According to harmonic transition-state theory on optB88-vdW//rev-vdW-DF2, NiCl2(a) → NiCl(a) + Cl(a) on Si-terminated NiSi2(111) predosed to a coverage of 7.8 H atoms/nm² (in-plane cell area 1.15 nm²) (remark: the same calculation in rev-vdW-DF2 missed its lab check on clean surfaces' barriers; an adsorbed state may be short-lived; the layer rearranges into a higher form than its reference, and a lower one may exist) has a log10 of the backward rate constant in site⁻¹ s⁻¹ at 300 °C and unit coverages of 4.9.
According to harmonic transition-state theory on r2SCAN+rVV10//rev-vdW-DF2, the reaction WOF4* → WOF3* + F* on Si-terminated tetragonal WSi2(112) precovered with 12.1 O per nm² (1.24 nm² cell) (remark: the same calculation in rev-vdW-DF2 missed its lab check on clean surfaces' barriers; the surface itself rearranges; the layer rearranges into a higher form than its reference, and a lower one may exist; the barrier may be too high, as the path starts above the reactants' lowest state; may include a further rebuilding of the surface; DFT didn't follow the whole path; an earlier saddle may be higher) has a log10 of the backward rate constant in site⁻¹ s⁻¹ at 300 °C and unit coverages of -0.1.
According to harmonic transition-state theory on optB88-vdW//rev-vdW-DF2, BH3(ads) → BH2(ads) + H(ads) on Ru(0001) at a F precoverage of 11.8 nm⁻² (in-plane cell area 1.02 nm²) (remark: the same calculation in rev-vdW-DF2 missed its lab check on clean surfaces' barriers; the barrier may be too high, as the path starts above the reactants' lowest state) has a log10 of the backward rate constant in site⁻¹ s⁻¹ at 300 °C and unit coverages of 6.1.
According to harmonic transition-state theory on optB88-vdW//rev-vdW-DF2, the surface reaction Si2H6* → SiH3SiH2* + H* over Si-terminated CoSi2(111) with a preadsorbed cyclopentadienyl density of 2.7 per nm² (in-plane cell area 1.49 nm²) (remark: the same calculation in rev-vdW-DF2 missed its lab check on clean surfaces' barriers; the layer rearranges into a higher form than its reference, and a lower one may exist; the barrier may be far too high, as the path may not begin at the reactant's lowest pose; the search may have missed a lower arrangement of the layer; DFT didn't follow the whole path) has a log10 of the backward rate constant in site⁻¹ s⁻¹ at 300 °C and unit coverages of 3.7.